Formula & Symmetry & Theory & Remark & CBM effective mass [mₑ] \\
\hline
CsRbH2S2 & #6 & r²SCAN+SOC & - & 0.41 \\
Rb2TeS2F4 & #12 & r²SCAN+D4 & - & 1.19 \\
Sr2LaNbO6 & #87 & r2SCAN & - & 0.90 \\
GaAlSTeSe & #1 & PBEsol & doubtful & 0.40 \\
Na2Ca2SbBi & #99 & r2SCAN & - & 0.46 \\
CsO4I & #141 & LDA & - & 0.43 \\
Ba2GaTaO6 & #225 & r2SCAN & doubtful & 1.24 \\
CsMgCuSe2 & #67 & LDA & - & 0.28 \\
Cu2TeI2Br4 & #2 & HSE06+D3(BJ) & - & 1.27 \\
CsPbGaCl6 & #149 & mBJ & doubtful & 3.86 \\
CuAgGa4As2S4 & #21 & r²SCAN+D4+SOC & - & 0.11 \\
CuAgB2S4 & #82 & r²SCAN+D4 & - & 0.53 \\
Sr3Zn2O5 & Immm & PBEsol & doubtful: the gap is so narrow that the bands may be inverted & 0.34 \\
AgCu2VSe4 & #111 & BLYP & - & 3.07 \\
Sc2AsPSe8 & #5 & HSE06+D3(BJ) & doubtful & 0.63 \\
Cd3Hg3S2Se4 & #156 & HSE06 & - & 0.07 \\